DFT results

With r2SCAN+rVV10//rev-vdW-DF2, we obtain for B adatom layer on the (110) face of molybdenum (surface cell area 1.12 nm²) a mean energy of formation per adsorbate from BH3(g) and H2(g) at 0.9 per nm² of -1.07 eV, a mean energy of formation per adsorbate from BH3(g) and H2(g) at 5.3 per nm² of -1.49 eV, a mean energy of formation per adsorbate from BH3(g) and H2(g) at 10.7 per nm² of -1.51 eV, a mean energy of formation per adsorbate from BH3(g) and H2(g) at 22.3 per nm² of -1.43 eV and a mean energy of formation per adsorbate from BH3(g) and H2(g) at 23.2 per nm² of -1.43 eV.
Calculations on the reaction O-Si(SiCl3)Cl2* + NH3 → O-Si(SiCl3)Cl(NH2)* + HCl (co-reactant's ligand exchange; following O-H* + Si2Cl6 → O-Si(SiCl3)Cl2* + HCl; the grafted Si is bonded to one O of the surface; SiCl3 = trichlorosilyl) on OH-terminated α-cristobalite SiO2(101), 4.9 single SiOH/nm² (1.63 nm² surface cell) with r2SCAN+rVV10 yield a change in zero-point energy on adsorption, before reaction of 0.18 eV and a zero-point vibrational energy (ZPVE) correction to the reaction energy between separated reactants and separated products of -0.04 eV.